Formula  Case  Method  Remark  Initial-state B 1s binding-energy shift from the perfect crystal (one atom 2.2 Å from the defect's centre) [eV]  Initial-state B 1s binding-energy shift from the perfect crystal (one atom 2.3 Å from the defect's centre) [eV]  Initial-state B 1s binding-energy shift from the perfect crystal (one atom 3.0 Å from the defect's centre) [eV]  Initial-state B 1s binding-energy shift from the perfect crystal (one atom 3.1 Å from the defect's centre) [eV]  Initial-state B 1s binding-energy shift from the perfect crystal (one atom 3.4 Å from the defect's centre) [eV]  Initial-state B 1s binding-energy shift from the perfect crystal (one atom 3.7 Å from the defect's centre, the lower in value of 2 sorts there) [eV]
hexagonal boron nitride  nearest-neighbor Mg_{B}–C_{B} pair, expt. lattice, Q = 0  DFT-r2SCAN  such values missed their lab check, which had only other elements  0.06  -0.47  -0.95  -0.94  -1.07  0.37